Calculated properties

formula & symmetry & system & theory & result \\
\hline
NiGa2Al & Cmcm & - & DFT (PBEsol) & lattice constant a 3.529 Å; lattice constant b 8.613 Å; lattice constant c 7.548 Å; density 6.517 g/cm³; mean distance to the nearest neighbour 2.456 Å; shortest distance between two atoms 2.450 Å \\
Hf4CuZn3 & P4/mmm & - & DFT (r2SCAN) & lattice constant a 3.256 Å; lattice constant c 13.14 Å \\
YAlO3 & Pnma & B substituting for Al, 1 in 8 & hybrid DFT (HSE06) & lattice constant a 5.418 Å; lattice constant b 7.362 Å; lattice constant c 5.133 Å; mean distance from the doped site to its 6 nearest neighbours 2.063 Å; change in volume per atom 1.056 % \\
Hf5Ge3 & P6_3/mcm & titanium-for-hafnium substitution (Ti_Hf) (8-fold site), 10% Ti substitution & DFT (r2SCAN) & lattice constant a 7.921 Å; lattice constant c 5.483 Å; mean distance from the doped site to its 8 nearest neighbours 2.760 Å; change in volume per atom -1.806 % \\
chalcopyrite CdGeP2 & I-42d & Si substituting for P, 6.25% Si & DFT (r2SCAN) & lattice constant a 5.772 Å; lattice constant c 10.85 Å; mean distance from the doped site to its 4 nearest neighbours 2.490 Å; change in volume per atom 0.562 % \\
Ta2AlScO8 & P2/m & zinc-for-aluminum substitution (Zn_Al), 1 out of 4 & DFT (r2SCAN) & lattice constant a 4.666 Å; lattice constant b 3.074 Å; lattice constant c 9.389 Å; mean distance from the doped site to its 6 nearest neighbours 2.100 Å; change in volume per atom 1.319 % \\
Al3NiY3 & P-1 & gold-for-nickel substitution (Au_Ni), 1 out of 4 & DFT (PBEsol) & lattice constant a 4.255 Å; lattice constant b 5.810 Å; lattice constant c 13.65 Å; mean distance from the doped site to its 8 nearest neighbours 2.867 Å; change in volume per atom 2.865 % \\
ordered NbWSe2.5Te1.5 & P1 & phosphorus-for-tellurium substitution (P_Te) (site 3 of 3), 1 out of 6 & r2SCAN+D3(BJ) & lattice constant a 3.442 Å; lattice constant b 5.985 Å; lattice constant c 13.72 Å; mean distance from the doped site to its 3 nearest neighbours 2.409 Å; change in volume per atom -1.290 % \\
BaWN3 & C2/m & - & hybrid DFT (HSE06) & lattice constant a 13.86 Å; lattice constant b 3.887 Å; lattice constant c 6.456 Å; density 7.196 g/cm³; mean distance to the nearest neighbour 1.905 Å; β of the conventional cell 105.4 ° \\
vanadium aluminum carbide MAX phase & - & tungsten-for-vanadium substitution (W_V), 1 out of 16 & DFT (r2SCAN) & lattice constant a 2.894 Å; lattice constant c 13.14 Å; mean distance from the doped site to its 3 nearest neighbours 2.079 Å; change in volume per atom 0.863 % \\
AuAgCs2Cl2Br4 & I4/mmm & - & DFT (r2SCAN) & lattice constant a 7.664 Å; lattice constant c 11.28 Å \\
Ir4Mg8Sr & I4/mmm & - & DFT (r2SCAN) & lattice constant a 9.204 Å; lattice constant c 5.722 Å \\
CrLiK2F6 & Fm-3m & thallium-for-potassium substitution (Tl_K), 1 out of 8 & DFT (r2SCAN) & lattice constant a 7.960 Å; mean distance from the doped site to its 12 nearest neighbours 2.866 Å; change in volume per atom 1.317 % \\
Ba2As & Pnma & tin-for-arsenic substitution (Sn_As), 1 out of 8 & DFT (r2SCAN) & lattice constant a 8.269 Å; lattice constant b 5.097 Å; lattice constant c 10.82 Å; mean distance from the doped site to its 9 nearest neighbours 3.630 Å; change in volume per atom 2.732 % \\
SnInSb & P3m1 & - & DFT (r2SCAN) & lattice constant a 4.337 Å; lattice constant c 5.441 Å \\
PtZrHfSe6 & Cm & - & r2SCAN+rVV10 & lattice constant a 14.15 Å; lattice constant b 3.746 Å; lattice constant c 8.568 Å; density 7.176 g/cm³; mean distance to the nearest neighbour 2.579 Å; β of the conventional cell 107.0 ° \\
trirutile Bi2MgO6 & - & indium-for-magnesium substitution (In_Mg), 25% In substitution & DFT (r2SCAN) & lattice constant a 4.875 Å; lattice constant c 9.890 Å; mean distance from the doped site to its 6 nearest neighbours 2.147 Å; change in volume per atom 2.694 % \\
TaZrAlO6 & P4_2nm & - & hybrid DFT (HSE06) & lattice constant a 4.664 Å; lattice constant c 9.154 Å; density 6.591 g/cm³; mean distance to the nearest neighbour 1.947 Å; shortest distance between two atoms 1.911 Å \\
AgBSe2 & - & germanium-for-boron substitution (Ge_B) in a sheet, 1 out of 8 & hybrid DFT (HSE06) & lattice constant a 4.678 Å; lattice constant b 7.322 Å; height between the outermost atoms 3.651 Å; mean distance from the doped site to its 3 nearest neighbours 2.383 Å; change in area per atom 1.861 % \\
PbSi5Ge6 & P3m1 & Bi substituting for Ge (site 2 of 6), 1 in 18 & DFT (r2SCAN) & lattice constant a 3.985 Å; lattice constant c 20.26 Å; mean distance from the doped site to its 4 nearest neighbours 2.839 Å; change in volume per atom 1.907 % \\
CaC2-type yttrium dicarbide & - & bromine-for-carbon substitution (Br_C), 1 out of 16 & DFT (r2SCAN) & lattice constant a 3.764 Å; lattice constant c 6.273 Å; mean distance from the doped site to its nearest neighbour 2.011 Å; change in volume per atom 6.234 % \\
GaSr3O & Pm-3m & - & DFT (r2SCAN) & lattice constant a 5.121 Å \\
n = 3 Ruddlesden–Popper Ti3Sr4O10 & - & yttrium-for-strontium substitution (Y_Sr) (9-fold site), 25% Y substitution & DFT (r2SCAN) & lattice constant a 3.905 Å; lattice constant c 27.79 Å; change in volume per atom -1.287 % \\
Sn3Pb5SeTe7 & R3m & - & DFT (r2SCAN) & lattice constant a 4.543 Å; lattice constant c 89.15 Å \\
Cd3PCl3 & Pm & lithium-for-cadmium substitution (Li_Cd) (site 2 of 3), 1 out of 12 & DFT (r2SCAN) & lattice constant a 7.036 Å; lattice constant b 4.105 Å; lattice constant c 7.317 Å; mean distance from the doped site to its 4 nearest neighbours 2.421 Å; change in volume per atom -0.164 % \\
CuGdO2 & P6_3/mmc & cerium-for-gadolinium substitution (Ce_Gd), 1 out of 8 & DFT (PBEsol) & lattice constant a 3.609 Å; lattice constant c 11.23 Å; mean distance from the doped site to its 6 nearest neighbours 2.346 Å; change in volume per atom 0.904 % \\
NbW2Mo & F-43m & Ta substituting for W (next to 4 Mo and 4 W), 1 in 16 & DFT (r2SCAN) & lattice constant a 6.392 Å; mean distance from the doped site to its 8 nearest neighbours 2.790 Å; change in volume per atom 0.396 % \\
Ag7Au2 & P-31m & - & DFT (r2SCAN) & lattice constant a 5.024 Å; lattice constant c 7.131 Å; density 12.24 g/cm³; mean distance to the nearest neighbour 2.893 Å; mean distance from Au to its 12 nearest neighbours 2.909 Å \\
AlV3 & Pm-3n & rhenium-for-aluminum substitution (Re_Al), 12.5% Re substitution & DFT (r2SCAN) & lattice constant a 4.779 Å; mean distance from the doped site to its 12 nearest neighbours 2.664 Å; change in volume per atom -0.256 % \\
SrPdP & P63/mmc & As substituting for P, 1 in 8 & DFT (r2SCAN) & lattice constant a 4.149 Å; lattice constant c 8.958 Å; mean distance from the doped site to its 3 nearest neighbours 2.482 Å; change in volume per atom 0.969 % \\
AuCuRb2Cl2Br4 & I4/mmm & - & DFT (r2SCAN) & lattice constant a 7.493 Å; lattice constant c 10.71 Å \\
Al2Pt8Si & P-1 & - & DFT (r2SCAN) & lattice constant a 3.958 Å; lattice constant b 5.440 Å; lattice constant c 8.307 Å \\